Q: What does r²SCAN+rVV10 give for F-covered Pd(111) at a coverage of 15.3 F atoms/nm², starting from the clean surface (simulation cell with a 0.79 nm² cross-section parallel to the surface) (remark: a rebuilt layer, which a real surface needn't reach; from a provisional projection; its electronic state is in doubt; r2SCAN+rVV10's magnetism here may be an artefact)?
A: The mean ICOHP of the intact back bonds to Pd before the modification (lifted surface Pd bonded to 4 F of the added atoms) is -0.96 eV and the mean ICOHP of the intact back bonds to Pd after the modification (lifted surface Pd bonded to 4 F of the added atoms) is -0.33 eV.